NaLi2NbSe4 [C2] by r2SCAN+rVV10 => atomic volume 21.7 Å^3/atom
CeNF [P4/nmm] by r2SCAN+rVV10 => calculated direct gap Eg^dir 1.43 eV
Rb2NbVO6 [P21/m] by r2SCAN => formation energy -2.58 eV atom⁻¹
Na2Tl [Immm] by r2SCAN => volumetric mass density 4.87 g cm⁻³, E_coh per atom 1.53 eV atom⁻¹, total DOS at the Fermi energy 0.421 per eV per atom